Simulation summary

non-crystalline HfO2 with 6.7 surface OH groups per square nanometer, reaction O-H* + Hf(NMe2)4 → O-Hf(NMe2)3* + HNMe2 (Hf(NMe2)4 = tetrakis(dimethylamido)hafnium) at a full inhibitor layer of FC6H4NH2 (bound by FC6H4NH2 + OH* → C6H5NF* + H2O; 3.3 per nm²), less one molecule per cell,, 1.19 nm² periodic slab model by r2SCAN+rVV10 (remark: one patch of a glass that a learned potential made) => reacting H-N distance at the transition state 1.40 Å, reacting Hf-O distance at the transition state 2.69 Å, reacting O-H distance at the transition state 1.14 Å, reacting Hf-N distance at the transition state 2.18 Å